Calculated properties

crystal; case; theory; remark; log10 of the net turnover frequency in s⁻¹ at 150 °C, neglecting competing reactions; log10 of the net turnover frequency in s⁻¹ at 250 °C, neglecting competing reactions; log10 of the net turnover frequency in s⁻¹ at 350 °C, neglecting competing reactions; log10 of the net turnover frequency in s⁻¹ at 450 °C, neglecting competing reactions
bare TiN(100); "reaction Co(iPr-amd)2 → C16H33CoN4* + H* (by C-H scission, with the H going to the surface's N; Co(iPr-amd)2 = bis(N,N'-diisopropylacetamidinato)cobalt), 1.78 nm² cell, gas at 10 Pa"; transition-state theory on optB88-vdW//r²SCAN+rVV10; "r2SCAN+rVV10 missed its lab check on sticking probabilities; the adsorbed molecule has a nearly broken bond; the product can fall back, so it assumes a further step that takes 1 s"; -14.9; -12.4; -10.7; -9.4